compound	space group	system	method	remark	result
tetragonal ZnLa2BaO5	I4/mcm	interstitial silver	r²SCAN	-	binding energy (BE) of one additional Ag atom -4.39 eV; volume change on inserting one Ag atom 34.4 Å^3; net cell magnetic moment change ΔM for one added Ag atom 1 Bohr magnetons
orthorhombic Cd4SeS3	Pmn21	interstitial silver	r2SCAN+rVV10	may include the filling of a band	binding energy (BE) of one additional Ag atom -1.89 eV
Mg3BN3	P63/mmc	interstitial Ag	r²SCAN	may include the filling of a band	binding energy (BE) of one additional Ag atom -4.50 eV
SrAl2Si2O8	C2/c	interstitial Ag	r²SCAN	-	binding energy (BE) of one additional Ag atom -3.46 eV; volume change on inserting one Ag atom 14.4 Å^3; net cell magnetic moment change ΔM for one added Ag atom 1 Bohr magnetons
MgSnN2	Pna21	interstitial Ag	r²SCAN	may include the filling of a band	binding energy (BE) of one additional Ag atom -4.55 eV
CdZnTe2	P-4m2	interstitial Ag	r2SCAN+rVV10	-	binding energy (BE) of one additional Ag atom -2.03 eV; volume change on inserting one Ag atom 21.3 Å^3
CdZn3Se4	P-43m	interstitial Ag	r²SCAN	may include the filling of a band	binding energy (BE) of one additional Ag atom -2.58 eV
monoclinic celsian barium aluminosilicate	-	interstitial silver	r²SCAN	-	binding energy (BE) of one additional Ag atom -3.44 eV; volume change on inserting one Ag atom 15.4 Å^3; net cell magnetic moment change ΔM for one added Ag atom 1 Bohr magnetons
Hf4AuC2N	R-3m	interstitial Ag	r²SCAN	-	binding energy (BE) of one additional Ag atom -1.64 eV; volume change on inserting one Ag atom 15.2 Å^3; net cell magnetic moment change ΔM for one added Ag atom 0.00 Bohr magnetons
orthorhombic PbZrO3 (lead zirconate)	Pbam	interstitial silver	r²SCAN	may include the filling of a band, with the framework broken	binding energy (BE) of one additional Ag atom -3.84 eV
orthorhombic Zr2HfN4	Cmcm	interstitial silver	r²SCAN	may include the filling of a band	binding energy (BE) of one additional Ag atom -4.54 eV
orthorhombic FeDy2N3	Immm	interstitial silver	r²SCAN	may include the filling of a band	binding energy (BE) of one additional Ag atom -6.10 eV
BaGa2Si2O8	C2/c	interstitial Ag	r²SCAN	-	binding energy (BE) of one additional Ag atom -3.39 eV; net cell magnetic moment change ΔM for one added Ag atom 0.00 Bohr magnetons
Ti3SnO8	P2	interstitial Ag	r²SCAN	with one Ti atom pushed out of its site	binding energy (BE) of one additional Ag atom -3.72 eV; volume change on inserting one Ag atom 22.8 Å^3
orthorhombic Ba4CN4	Pnma	interstitial silver	r²SCAN	may include the filling of a band	binding energy (BE) of one additional Ag atom -2.13 eV
orthorhombic Ta2MgN4	Cmcm	interstitial silver	r²SCAN	for that concentration alone, with the framework broken	binding energy (BE) of one additional Ag atom -3.89 eV